First-principles data

When a neutral Pd vacancy (VPd) (site 1 of 3) in La3Pd4 intermetallic (No. 148) (palladium-rich, 28 atoms/cell) is calculated with MACE-MPA-0 (machine-learned potential), the formation energy E_f is 1.3 eV.
We ran BEEF-vdW on SrZnGa2 intermetallic (No. 63) (remark: doubtful: it includes the strain energy of another functional's geometry) and found that its enthalpy of formation is -0.3 eV atom⁻¹.